DFT results

Calculations on Sn5Si4Ge in Cm with mBEEF (remark: doubtful: it includes the strain energy of another functional's geometry) yield an energy of mixing from SnGe and SnSi in the Cm structure of 7.982 meV/atom.